DFT results

Crystal & System & Method & Remark & Reaction barrier [eV] & Barrier for the back reaction of the adsorbed products [eV] & Energetic span of the reaction path, desorption included (largest rise from any state to a later one) [eV] \\
\hline
H-covered Si(110) surface, apart from the reacting sites & reaction Ge2H5* → GeH* + GeH4(g) (elimination from an adsorbed fragment; the group's GeH3 leaves with one of its own H atoms) at two bonded surface atoms (Si-Ge2H5 and Si-H), periodic surface cell, 1.25 nm² & r2SCAN+rVV10 & not checked against measurements & 1.55 & 0.16 & 1.69 \\